With HSE, we obtain for K₄₀Cu₇AsO₁₆Se₈ [Fmm2] (carriers: electrons) a min[E_CB2(k) − E_CB1(k)] for k near the CBM (HSE06, up to 5 eV) of 0.11 eV.
With r²SCAN, we obtain for the (001) facet of ZrVSi [P4/nmm] a workfunction of 2.82 eV.
With r²SCAN, we obtain for CaLaSi2 [Pmmn] a compression modulus of 64 GPa.
With HSEsol, we obtain for NaCd₂₆Se₂₆At [R3m] a theoretical density of 5.64 g/cm3 and an energy relative to competing phases of 23 meV atom⁻¹.
With r²SCAN, we obtain for the (110) facet of Ti₃WCo₂O [Fd3̄m] a surface energy of 2.65 J/m^2.
With HSE, we obtain for NaMgAl2SbTe3 [Cm] a computed minimum direct band gap of 2.15 eV and a computed Eg^SOC of 2.05 eV.
With r2SCAN+rVV10, we obtain for K₄MgO₃ [P2₁] a computed minimum direct band gap of 3.01 eV.
Calculations on Dy₁₀TiSi₉O₃₄ [Cm] with r²SCAN yield a mean atomic volume of 13.3 Å³ per atom.
Calculations on Sc4Nb4F27 [P-1] with r²SCAN (remark: the magnetic order is undecided) yield a maximum magnetic moment on an individual atom of 0.76 μB, a magnetic polarization J of 0.07 T and an energy by which FM order is favored over the best competing order of -2 meV per magnetic atom.
Calculations on the (101̄3) facet of hexagonal Laves phase MgIr₂ with r²SCAN yield a surface energy of 2.05 J/m^2.
With r2SCAN+rVV10, we obtain for NaCaSn₃GeAs₄ [Pm] a theoretical density of 5.35 g/cm3, an energy relative to competing phases of 23 meV atom⁻¹, a cohesive energy per atom of 3.46 eV per atom and a N(EF) of 0.13 per eV per atom.
Calculations on a neutral vacancy on the N sublattice (V_N) in CoMoN₂ [P6₃/mmc] (at the N-rich extreme) with r²SCAN yield a ΔEf of 1.96 eV.
Calculations on LiCaAs [P6₃/mmc] with r2SCAN+rVV10 yield a mean atomic volume of 20.4 Å³ per atom.
Calculations on P substituting for S (P_S) in RbZn₃GaS₅ [C2] with the study of a defect (r2SCAN, along one configuration coordinate) yield a Huang-Rhys factor of the defect of 13.1.
Calculations on the (100) facet of SiAs₂Te₄ [P4₂/m] with r2SCAN+rVV10 yield a surface energy of 0.12 J/m^2.
Calculations on Mg₂InN [P6₃/mmc] with r2SCAN+rVV10 yield a theoretical density of 4.38 g/cm3, an energy relative to competing phases of 53 meV atom⁻¹, a cohesive energy per atom of 3.35 eV per atom and a N(EF) of 0.26 per eV per atom.